Calculated properties

According to DD-r²SCANH, monoclinic ScSb2Se2S2Br (C2/m, No. 12) (-1% [010] uniaxial strain) has a computed smallest direct gap of 2.180 eV.

At the LDA level, monoclinic ZnMgHgS2Se (Pm, No. 6) shows a volume of 23 Å³ per atom.

According to GGA-PBEsol, Na3AuSe2 (R-3c) has an elastic constant C13 of 15.68 GPa, an elastic constant C33 of 64.77 GPa, an elastic constant C44 of 11.55 GPa, a Poisson's ratio (Hill average) of 0.298, a longitudinal speed of sound in a polycrystal of 3.006 km/s and a transverse speed of sound in a polycrystal of 1.611 km/s.

At the MACE-MPA-0 (machine-learned potential) level, rhombohedral BaGe2 (R-3m, No. 166) shows a formation energy of -0.4 eV per atom.

At the r²SCAN level, tetragonal GaRh2CaSi (I4mm, No. 107) shows a resistivity times mean free path, ρλ (along c) of 11.22 10⁻¹⁶ Ω m².

According to r²SCAN, rhombohedral Cd4SSe2Te (R3m, No. 160) has a formation energy of -0.7 eV per atom.

According to HSE06, tetragonal CoLaBN (P4/nmm, No. 129) has a density of states within about 0.2 eV of the Fermi level of 0.098 states/eV per atom, a shear modulus (Hill average) of 83.29 GPa, a Young's modulus (Hill average) of 215.5 GPa, an elastic constant C11 of 270.6 GPa, an elastic constant C12 of 117.7 GPa and an elastic constant C13 of 118.5 GPa.

According to r²SCAN+D4, cubic ZnO2 (Pa-3, No. 205) (remark: without LO-TO splitting) has a highest zone-center phonon frequency of 885 cm⁻¹.